Computed values

formula, symmetry, theory, remark, mean electronic relative permittivity, long-wavelength refractive index (mean over directions)
InGa3P4, Amm2, DFT-PBEsol, doubtful, 10.20, 3.194
K4SiGeAs4, I222, DFT-PBEsol, doubtful, 6.932, 2.633